Computed values

Calculations on SnCl₄ + SiCl₂ → Sn(SiCl₃)Cl₃ (insertion, gas phase) with ωB97X-D3(BJ) yield a distance in the product between the formerly bonded Sn and Cl atoms of 3.70 Å, a product Mayer bond order for the broken tin–chlorine bond of 0.03, a Sn-Si distance in the product (new bond) of 2.52 Å, a Mayer bond index for the Sn-Si bond formed in the product of 0.84, a Si-Cl distance in the product (new bond) of 2.02 Å and a Mayer bond index for the Si-Cl bond formed in the product of 1.26.